compound  symmetry  functional  room-temperature resistivity [uOhm cm]
Mg3Pt12Sb  P4/mmm  r²SCAN  33.1